We ran HSE06 + one-dimensional multiphonon theory on a gallium vacancy defect complexed with a calcium substitutional on gallium in wurtzite gallium nitride (total magnetization (μB): 2 for q = +2, 1 for q = +1) (remark: the same atoms are lower as another defect; such values missed their lab check badly, and real capture can be far faster) and found that its direct multiphonon-emission cross section for valence-band hole capture at 300 K, q = +1 is 1.6e-17 cm², its direct multiphonon-emission cross section for valence-band hole capture at 150 K, q = +1 is 3.1e-18 cm², its direct multiphonon-emission cross section for valence-band hole capture at 450 K, q = +1 is 3.3e-17 cm², its hole capture coefficient Cp at 300 K by direct multiphonon capture, initial charge state +1 is 1.6e-10 cm³/s and its activation energy of the hole capture cross section near 300 K for charge state +1 is 0.05 eV.
When B on Si's site next to Si on N's site in β-Si3N4 (space group P63/m) (on the N site with 3 Si neighbours at a mean 1.73 Å, net spin 1 μB at charge -1 and 0 μB at charge -2, in a metastable form at charge -2) is calculated with DD-r2SCAN + one-dimensional multiphonon theory with HSE06 coupling (remark: one charge is never the lowest (negative U); the same atoms are lower as another defect; such values missed their lab check badly, and real capture can be far faster), the direct multiphonon-emission cross section for conduction-band electron capture at 300 K, q = -1 is 1.6e-20 cm².
We ran HSE06 + one-dimensional multiphonon theory on Na on In's site in bixbyite In2O3 (space group Ia-3) (on the In site with 6 O neighbours at a mean 2.18 Å, net spin 1 μB at charge -1 and 0 μB at charge -2) (remark: one charge is never the lowest (negative U); the host also self-traps holes; from an extrapolated curve; near or past the s-wave limit, so it only shows fast capture; such values missed their lab check badly, and real capture can be far faster) and found that its direct multiphonon-emission cross section for valence-band hole capture at 300 K, q = -2 is 3.4e-13 cm², its direct multiphonon-emission cross section for valence-band hole capture at 150 K, q = -2 is 5.4e-13 cm², its direct multiphonon-emission cross section for valence-band hole capture at 450 K, q = -2 is 2.7e-13 cm², its hole capture coefficient Cp at 300 K by direct multiphonon capture, initial charge state -2 is 1.8e-06 cm³/s and its activation energy of the hole capture cross section near 300 K for charge state -2 is -0.02 eV.
When a scandium substitutional on silicon complexed with an oxygen substitutional on carbon in 4H-silicon carbide (at the h site of C and the k site of Si, spin moment 1 μB in charge state 0 and 0 μB in charge state -1) is calculated with DD-r2SCAN + one-dimensional multiphonon theory with HSE06 coupling (remark: such values missed their lab check badly, and real capture can be far faster), the direct multiphonon-emission cross section for conduction-band electron capture at 300 K, q = 0 is 7.9e-15 cm².
When interstitial O in HfO2 (space group Pca21) (net spin 1 μB at charge -1 and 0 μB at charge -2) is calculated with HISS + one-dimensional multiphonon theory with HSE06 coupling (remark: one charge is never the lowest (negative U); from an extrapolated curve; near or past the s-wave limit, so it only shows fast capture; depends on where the coupling is taken; such values missed their lab check badly, and real capture can be far faster), the direct multiphonon-emission cross section for valence-band hole capture at 300 K, q = -2 is 2.3e-14 cm².
When a tin substitutional on aluminum in alpha-alumina (space group R-3c, #167) (total magnetization (μB): 0 for q = +1, 1 for q = 0) is calculated with HSE06 + one-dimensional multiphonon theory (remark: one charge is never the lowest (negative U); from an extrapolated curve; near or past the s-wave limit, so it only shows fast capture; such values missed their lab check badly, and real capture can be far faster), the direct multiphonon-emission cross section for conduction-band electron capture at 300 K, q = +1 is 1e-12 cm², the direct multiphonon-emission cross section for conduction-band electron capture at 150 K, q = +1 is 1.9e-12 cm², the direct multiphonon-emission cross section for conduction-band electron capture at 450 K, q = +1 is 7.1e-13 cm², the direct multiphonon electron capture coefficient at 300 K for the defect in charge state +1 is 1.9e-05 cm³/s and the local Arrhenius activation energy of the electron-capture cross-section σn at about 300 K, trap charge +1 before capture is -0.02 eV.